Calculated properties

At the r2SCAN level, Ba4Al6O13 (R32) shows a ΔE vs. competing phases of 13 meV per atom.